DFT results

formula & symmetry & system & functional & ionization energy [eV] \\
\hline
HfSe$_3$(010) surface & Cmcm, orthorhombic & 2 Se termination above Hf, from the bulk band edges & hybrid DFT (HSE06) & 5.67 \\
Zr$_3$TiO$_8$(101) surface & I-42m, tetragonal & O termination above Zr, from the bulk band edges & DFT (r2SCAN) & 6.64 \\
CaNi(CO$_3$)$_2$(0001) surface & R-3, rhombohedral & a half layer of Ni termination above CO$_3$, from the bulk band edges & hybrid DFT (HSE06) & 7.56 \\
La$_5$Ir$_2$O$_{12}$(001) surface & C2/m, monoclinic & a half layer of Ir termination above 2 O, from the bulk band edges & hybrid DFT (HSE06) & 5.86 \\
Ba$_3$Cu$_3$Sc$_4$O$_{12}$(100) surface & I4/mcm, tetragonal & 2 O termination above Ba, from the bulk band edges & DFT (r2SCAN) & 4.75 \\
KLi$_2$(OH)$_3$(001) surface & P2$_1$/m, monoclinic & H termination above O, from the bulk band edges & hybrid DFT (HSE06) & 5.90 \\
Ba3MgGeN4 & Pnna & (011) surface, ending in half a plane of MgN2 over Ba, from the bulk band edges & DFT (r2SCAN) & 2.60 \\
VS & P63/mmc & (21-30) surface, ending in S over 2 V, S and S, from the bulk band edges & hybrid DFT (HSE06) & 5.50 \\
Ca$_2$GaNbO$_6$(110) surface & C2/m, monoclinic & a half layer of Ga termination above O, from the bulk band edges & hybrid DFT (HSE06) & 6.57 \\
ilmenite-type LiNbO$_3$(10-14) surface & R-3, rhombohedral & O termination above 2 O, from the bulk band edges & DFT (r2SCAN) & 7.89 \\
Gd$_{11}$Y$_5$O$_{24}$(21-1) surface & C2, monoclinic & 3 O termination above 3 O, 3 O, 3 O and Gd$_5$Y, from the bulk band edges & DFT (r2SCAN) & 5.87 \\
delta′-SrSiO3 & P21/c & (100) surface, ending in O over O and Si, from the bulk band edges & hybrid DFT (HSE06) & 8.07 \\
MgNiO2 & I41/amd & (001) surface, ending in MgNiO2 over MgNiO2, from the bulk band edges & r2SCAN+U & 5.16 \\
LaP7 & P21/c & (010) surface, ending in P over P, P and La, from the bulk band edges & hybrid DFT (HSE06) & 5.19 \\
Na3Ca3InP4 & P63mc & (10-10) surface, ending in Ca over 2 Na, from the bulk band edges & hybrid DFT (HSE06) & 2.76 \\
Ba2NiWO6 & Fm-3m & (100) surface, ending in NiWO4 over O, from the bulk band edges & r2SCAN+U & 6.94 \\
Ca$_3$Al$_2$O$_6$(001) surface & I4/mmm, tetragonal & O termination above Ca, from the bulk band edges & DFT (r2SCAN) & 4.41 \\
2H-YCuO2 & P63/mmc & (21-30) surface, ending in CuO2 over 2 Y, from the bulk band edges & DFT (r2SCAN) & 4.45 \\
SrS & Pm-3m & (110) surface, ending in SrS over SrS, from the bulk band edges & hybrid DFT (HSE06) & 4.42 \\
Ag7PS6 & P213 & (100) surface, ending in AgS (out of Ag2S) over Ag (out of Ag2S), Ag, Ag, 4 S, Ag, S, Ag, Ag, 2 P, Ag, Ag, S, Ag, 4 S, Ag, Ag, Ag2S and Ag2S, from the bulk band edges & DFT (r2SCAN) & 5.77 \\
BaSr$_3$S$_4$(111) surface & P4/mmm, tetragonal & a half layer of BaS termination above SrS, from the bulk band edges & hybrid DFT (HSE06) & 5.05 \\
Y$_2$ScCrS$_6$(111) surface & P2$_1$/c, monoclinic & S termination above 3 S, from the bulk band edges & DFT (r2SCAN) & 6.14 \\
Gd2W4O15 & P21/c & (001) surface, ending in O over Gd and O, from the bulk band edges & hybrid DFT (HSE06) & 7.00 \\
CaMg$_2$As$_2$(10-12) surface & P-3m1, trigonal & As termination above Mg, from the bulk band edges & DFT (r2SCAN) & 4.55 \\
C$_8$H$_4$O$_4$Sn(10-1) surface & C2, monoclinic & O termination above HO, from the bulk band edges & r2SCAN+rVV10 & 6.45 \\
Sb2S3 & C2/m & (100) surface, ending in S over SbS, from the bulk band edges & hybrid DFT (HSE06) & 5.71 \\
Ba$_2$FeSbS$_5$(011) surface & Pnma, orthorhombic & BaS termination above SbS$_2$, from the bulk band edges & hybrid DFT (HSE06) & 5.02 \\
thortveitite-type Lu$_2$Si$_2$O$_7$(010) surface & - & Lu termination above 2 O, from the bulk band edges & DFT (r2SCAN) & 5.81 \\
body-centered cubic Ag$_3$PO$_4$(100) surface & - & a half layer of Ag termination above 2 O, from the bulk band edges & hybrid DFT (HSE06) & 6.69 \\
α-Mg$_2$C$_3$(001) surface & - & Mg$_2$C$_3$ termination above Mg$_2$C$_3$, from the bulk band edges & hybrid DFT (HSE06) & 4.57 \\
MgB$_9$N(01-12) surface & R-3m, rhombohedral & Mg (out of MgN) termination above N (out of MgN) and B, from the bulk band edges & DFT (r2SCAN) & 4.87 \\
Li3PO4 & Pnma & (100) surface, ending in Li2O2 over PO, from the bulk band edges & DFT (r2SCAN) & 6.55 \\